Simulation summary

La3Ir2Ge3 (Cmcm) | DFT-r2SCAN | N(E_F): 0.64 per eV per atom